DFT results

Formula; Space group; System; Functional; Remark; Result
LiAg2VS3Se; Cm; -; HSEsol; -; median energy of the optical transitions 5.516 eV
SrAg3Ga2; C2/m; (110) surface, 8.2 Å film; r²SCAN; -; density of states within about 0.2 eV of the Fermi level 0.516 states/eV per atom
SiGe; C2; neutral Si vacancy (site 1 of 3), 30-atom cell, Ge-rich; PET-OMat-S (machine-learned potential); -; formation energy 2.95 eV
Zr2SeS; Imma; -; GGA-PBEsol; doubtful; energy of mixing from ZrS and ZrSe in the P4/nmm structure 27.97 meV/atom